DFT results

With DFT-r2SCAN, we obtain for AlKF₄ (Cm) a calculated density of 2.86 g/cm3, an energy relative to the most stable decomposition products of 18 meV atom⁻¹ and an atomisation energy per atom of 4.96 eV/atom.
Calculations on Ta₂S (P4/nmm) with r²SCAN+rVV10 yield a calculated density of 12.90 g/cm3, an energy relative to the most stable decomposition products of 50 meV atom⁻¹, an atomisation energy per atom of 7.28 eV/atom and a density of states at the Fermi level of 0.61 per eV per atom.
With DFT-r2SCAN, we obtain for L21 AlFeCo₂ a calculated density of 7.36 g/cm3, an energy relative to the most stable decomposition products of -8 meV atom⁻¹, an atomisation energy per atom of 4.82 eV/atom and a density of states at the Fermi level of 0.23 per eV per atom.
With r²SCAN+rVV10, we obtain for BeCaI₄ (Pmn2₁) a calculated density of 4.21 g/cm3, an energy relative to the most stable decomposition products of 78 meV atom⁻¹ and an atomisation energy per atom of 3.16 eV/atom.
With r²SCAN+rVV10, we obtain for VO₅P (P4/n) a calculated density of 3.41 g/cm3 and an atomisation energy per atom of 5.70 eV/atom.
With r²SCAN+rVV10, we obtain for LuIn4P5S20 (C2) a calculated density of 3.28 g/cm3, an energy relative to the most stable decomposition products of 35 meV atom⁻¹ and an atomisation energy per atom of 3.74 eV/atom.
Calculations on TaBiRa₂O₆ (I4/m) with DFT-r2SCAN yield a calculated density of 9.54 g/cm3, an energy relative to the most stable decomposition products of -15 meV atom⁻¹ and an atomisation energy per atom of 5.73 eV/atom.
With DFT-r2SCAN, we obtain for Nb₂C (P-3m1) a calculated density of 7.75 g/cm3, an energy relative to the most stable decomposition products of 11 meV atom⁻¹, an atomisation energy per atom of 7.41 eV/atom and a density of states at the Fermi level of 0.27 per eV per atom. In the lab, it shows a density of 7.85 g/cm³ (Mo2C type, x-ray). In the lab, Nb2C (hexagonal, P63/mmc) shows a cohesive energy of 8.1 eV per atom (atomization energy from thermochemical data at 298 K).
With DFT-r2SCAN, we obtain for Sn₄YSb₅ (R-3m) a calculated density of 6.61 g/cm3, an atomisation energy per atom of 3.18 eV/atom and a density of states at the Fermi level of 0.254 per eV per atom.
Calculations on SnCa₃N (Pnma) with r²SCAN+rVV10 yield a calculated density of 3.51 g/cm3, an energy relative to the most stable decomposition products of 22 meV atom⁻¹, an atomisation energy per atom of 3.95 eV/atom and a density of states at the Fermi level of 0.10 per eV per atom.
With DFT-r2SCAN, we obtain for BaScO₃H (Pmc2₁) a calculated density of 5.06 g/cm3, an energy relative to the most stable decomposition products of 61 meV atom⁻¹ and an atomisation energy per atom of 5.67 eV/atom.
With DFT-r2SCAN, we obtain for Ca8SnO6 (Cmmm) a calculated density of 3.34 g/cm3, an energy relative to the most stable decomposition products of 220 meV atom⁻¹ and an atomisation energy per atom of 4.99 eV/atom.
Calculations on verneite (Al₂Ca₃Na₂F₁₄) with DFT-r2SCAN yield a calculated density of 3.04 g/cm3, an energy relative to the most stable decomposition products of 0 meV atom⁻¹ and an atomisation energy per atom of 5.22 eV/atom. When it is measured, the density is 2.974 g/cm³ (verneite, from unit cell and empirical formula of natural sample, X-ray density).
With DFT-PBEsol, we obtain for Al₂Co (Fm-3m) a calculated density of 4.26 g/cm3 and a density of states at the Fermi level of 0.65 per eV per atom.
Calculations on SbBrF2 (Pmn21) with r²SCAN+rVV10 yield a calculated density of 4.42 g/cm3, an energy relative to the most stable decomposition products of 33 meV atom⁻¹ and an atomisation energy per atom of 3.37 eV/atom.
With DFT (LDA), we obtain for Y2CdH2 (I4/mmm) a calculated density of 5.99 g/cm3 and a density of states at the Fermi level of 0.37 per eV per atom.
Calculations on Cu3TiS4 (P-43m) with DFT-PBEsol yield a calculated density of 3.93 g/cm3 and a density of states at the Fermi level of 1.10 per eV per atom.
With DFT-r2SCAN, we obtain for CuNb₁₀Ti (P4/nmm) a calculated density of 8.28 g/cm3, an energy relative to the most stable decomposition products of 11 meV atom⁻¹, an atomisation energy per atom of 6.06 eV/atom and a density of states at the Fermi level of 1.28 per eV per atom.
With DFT-r2SCAN, we obtain for fcc YH₃ a calculated density of 4.46 g/cm3, an energy relative to the most stable decomposition products of 85 meV atom⁻¹ and a density of states at the Fermi level of 0.07 per eV per atom. As measured, YH3 (hexagonal, P-3c1) has a density of 3.946 g/cm³.
Calculations on gahnite (Al₂ZnO₄) with DFT-r2SCAN yield a calculated density of 4.62 g/cm3, an energy relative to the most stable decomposition products of -66 meV atom⁻¹ and an atomisation energy per atom of 5.76 eV/atom. In experiments on Al2ZnO4 (Fd-3m), the density is 4.62 g/cm³ (gahnite).
Calculations on PdBaH₃ (Pm-3m) with BEEF-vdW yield a calculated density of 6.29 g/cm3 and a density of states at the Fermi level of 0.16 per eV per atom.
Calculations on Pt₃Mg₂Sr (P6/mmm) with DFT-PBEsol yield a calculated density of 10.46 g/cm3 and a density of states at the Fermi level of 0.43 per eV per atom.
With DFT-PBE, we obtain for Zn₂Au₄Na (I4/mmm) a calculated density of 12.19 g/cm3, an energy relative to the most stable decomposition products of 15 meV atom⁻¹, an atomisation energy per atom of 2.48 eV/atom and a density of states at the Fermi level of 0.21 per eV per atom.
With DFT-r2SCAN, we obtain for SnRb₂F₆ (P-3m1) a calculated density of 4.43 g/cm3, an energy relative to the most stable decomposition products of -71 meV atom⁻¹ and an atomisation energy per atom of 4.11 eV/atom.